[LAK on r2SCAN geometries] amorphous InGaZnO4 (cooled at 3 K/ps), O atom (bonded to 2 In, 1 Ga and 1 Zn; 2.78 Å from the defect) at interstitial H (charge -1; as a hydroxyl; nearest metals Ga at 2.4 Å, Ga at 2.4 Å, Zn at 2.5 Å, In at 3.1 Å and In at 3.2 Å) (remark: such values missed their lab check; a learned potential made the glass; metals trap two of the electrons, and in HSE06 such forms are almost never as stable as charge +1; includes a lasting rearrangement of the glass): ¹⁷O quadrupolar coupling constant C_Q = -1.84 MHz